Calculated properties

Within PET-OMAD-S (machine-learned potential), CSiGe2 (P-4m2) (remark: without LO-TO splitting) is found to have a highest zone-center phonon of 588 cm-1.
Within PET-MAD-S 1.6 (machine-learned potential), zinc-blende ZnSe (F-43m) (+2.25% biaxial strain in the (001) plane, other dimensions held) is found to have an energy relative to the unstrained cell of 9.217 meV/atom and a mean in-plane stress, positive in tension of 2.740 GPa.
Within DFT-PBEsol, tetra-auricupride (AuCu) ((001) in-plane biaxial strain of +1%) (remark: without LO-TO splitting) is found to have a highest zone-center phonon of 202 cm-1.
CuTaW2 (#99) was studied in DFT-r2SCAN, where its bulk modulus equals 251 GPa.